Computed values

## Ga at the coincidence interface of Cu(111) with Al-terminated α-Al2O3(0001), most stable site, one solute atom per 0.72 nm², matched at 13:4 surface cells, rotated by 13.9°, Al2O3 strained by -4.2% and -4.2%
DFT-r2SCAN results
remark: an idealized interface, with no sites tried inside the Al2O3
d_min(Ga-O) at the Ga solute: 1.94 Å
d_min(Ga-Cu) at the Ga solute: 2.28 Å
net Bader charge of the Ga solute: 1.07 e
V_Vor(Ga solute): 11.4 Å^3